First-principles data

- monoclinic TiSrGeO5 (space group P2_1/c): r²SCAN's bands fitted to HSE06's (with spin-orbit coupling) Eg used (HSE06+SOC) 4.58 eV